* monoclinic HfO2(010) between Pt(111) electrodes, Hf atom (bonded to 5 O at 1.96 to 2.69 Å and 1 Pt at 2.62 Å; 2.5 Å into the monoclinic HfO2(010) from the electrode's outer plane) in a stack: r2SCAN (remark: one small model of the interface) q_Bader(Hf) in the ground state 2.54 e, increase in electron population on the core-hole atom from states within about 1 eV of the Fermi energy 0.11